{"compound": "LaB3O6", "space_group": "C2/c", "method": "DFT-HSE06", "computed minimum direct energy gap [eV]": 7.40, "computed band gap with SOC [eV]": 7.36}
{"compound": "RbK5Bi2", "space_group": "P3m1", "method": "r2SCAN+rVV10", "CBM effective mass [m_0]": 0.12}